Computed values

Q: What does r²SCAN give for a hexagonal PtYAs(0001) slab (space group P6<sub>3</sub>/mmc)?
A: The surface energy per unit area is 1.42 J m-2.

Task: estimate the r²SCAN result for a tetragonal Al<sub>2</sub>MgLi(213) slab (space group I4/mmm).
Answer: surface energy per unit area 0.81 J m-2